First-principles data

Formula	Case	Theory	Remark	Mean initial-state chemical shift in O 1s binding energy with respect to the same sites in the defect-free host [eV]
reduced-density amorphous InGaZnO4 (ρ = 5.24 g cm⁻³)	11 O atoms (those within 4 Å of the defect) at interstitial H (charge -1; as H on metal; nearest metals Ga at 1.6 Å, In at 2.0 Å, Ga at 2.9 Å, Ga at 3.1 Å and Ga at 3.1 Å)	r2SCAN meta-GGA	not checked against measurements; a learned potential made the glass; usually not the lowest form at this charge; without the cell's charged background, about 0.2 eV higher per unit of positive charge	-0.25